{"compound": "10 µm of 2H-C, doped to 2e15 cm⁻³", "method": "Band-to-band tunnelling model with HSE06 gap and PBE momentum matrix elements", "remark": "an upper limit", "log₁₀ tunnelling current density at breakdown [A/cm²]": -20}
{"compound": "12 µm of 3C-BP, doped to 2e15 cm⁻³", "method": "Band-to-band tunnelling model with HSE06 gap and PBE momentum matrix elements", "remark": "an upper limit", "log₁₀ tunnelling current density at breakdown [A/cm²]": -20}
{"compound": "10-µm-thick 2H-AlGaN2 drift layer doped to 2.9 × 10¹⁶ cm⁻³", "method": "Band-to-band tunnelling model with HSE06 gap and PBE momentum matrix elements", "log₁₀ tunnelling current density at breakdown [A/cm²]": -12.9}
{"compound": "10 µm of 3C-BN, doped to 5e16 cm⁻³", "method": "Quantum ESPRESSO (PBE)", "remark": "an upper limit", "log₁₀ tunnelling current density at breakdown [A/cm²]": -20}
{"compound": "2e15 cm-3 doped 3C-GaN of thickness 40 µm", "method": "Band-to-band tunnelling model with HSE06 gap and PBE momentum matrix elements", "remark": "an upper limit", "log₁₀ tunnelling current density at breakdown [A/cm²]": -20}
{"compound": "GaAs (thickness 0.6 um, dopant conc. 1E+15 cm-3)", "method": "band-to-band tunnelling in the simulated diode, from HSE06-matched PBE bands", "log₁₀ tunnelling current density at breakdown [A/cm²]": -11.5}
{"compound": "AlAs (thickness 0.6 um, dopant conc. 2E+15 cm-3)", "method": "VASP (mBJ)", "remark": "an upper limit", "log₁₀ tunnelling current density at breakdown [A/cm²]": -20}
{"compound": "Al3InP4 (thickness 0.65 um, dopant conc. 1E+15 cm-3)", "method": "VASP (PBE)", "remark": "an upper limit", "log₁₀ tunnelling current density at breakdown [A/cm²]": -20}
{"compound": "AlGaAs2 (thickness 1.6 um, dopant conc. 1E+15 cm-3)", "method": "band-to-band tunnelling in the simulated diode, from HSE06-matched PBE bands", "remark": "an upper limit", "log₁₀ tunnelling current density at breakdown [A/cm²]": -20}
{"compound": "AlInP2 (thickness 1 um, dopant conc. 1E+15 cm-3)", "method": "VASP (mBJ)", "remark": "an upper limit", "log₁₀ tunnelling current density at breakdown [A/cm²]": -20}
{"compound": "10 µm of 4H-SiC, doped to 1e16 cm⁻³", "method": "Quantum ESPRESSO (PBE)", "remark": "an upper limit", "log₁₀ tunnelling current density at breakdown [A/cm²]": -20}
{"compound": "GeSi (thickness 1.15 um, dopant conc. 1E+15 cm-3)", "method": "VASP (mBJ)", "remark": "an upper limit", "log₁₀ tunnelling current density at breakdown [A/cm²]": -20}
{"compound": "Ga2AsP (thickness 0.9 um, dopant conc. 1E+15 cm-3)", "method": "VASP (mBJ)", "remark": "an upper limit", "log₁₀ tunnelling current density at breakdown [A/cm²]": -20}
{"compound": "(GeSi)(Si) (thickness 1.6 um, dopant conc. 2E+15 cm-3)", "method": "VASP (PBE)", "remark": "an upper limit", "log₁₀ tunnelling current density at breakdown [A/cm²]": -20}
{"compound": "GaP (thickness 1.5 um, dopant conc. 5E+15 cm-3)", "method": "VASP (PBE)", "remark": "an upper limit", "log₁₀ tunnelling current density at breakdown [A/cm²]": -20}
{"compound": "2e15 cm-3 doped 3C-BN of thickness 17 µm", "method": "Quantum ESPRESSO (PBE)", "remark": "an upper limit", "log₁₀ tunnelling current density at breakdown [A/cm²]": -20}